First-principles data

With DD-r2SCAN + one-dimensional multiphonon theory with HSE06 coupling, we obtain for a vacancy on the hafnium sublattice in ferroelectric orthorhombic hafnium dioxide (total magnetization (μB): 0 for q = 0, 1 for q = -1) (remark: the same atoms are lower as another defect; a lower electronic state was found; the carrier changes its orbital on the way; one vibration describes it poorly; other routes probably dominate; such values missed their lab check badly, and real capture can be far faster) a direct multiphonon hole capture cross-section at 300 K, charge state -1 of 3.3e-19 cm².